{"compound": "non-crystalline InGaZnO₄ formed by cooling at 270 kelvin per picosecond", "system": "O atom (bonded to 1 In, 2 Ga and 1 Zn; 3.37 Å from the defect) at an O vacancy (charge +2; the missing O was bonded to 1 Ga and 2 Zn; nearest metals Ga at 2.0 Å, Ga at 3.0 Å, Zn at 3.0 Å, Zn at 3.0 Å and Ga at 3.1 Å)", "method": "LAK on r2SCAN geometries", "remark": "such values missed their lab check; a learned potential made the glass; includes a lasting rearrangement of the glass", "quadrupole coupling C_Q of ¹⁷O [MHz]": -1.20}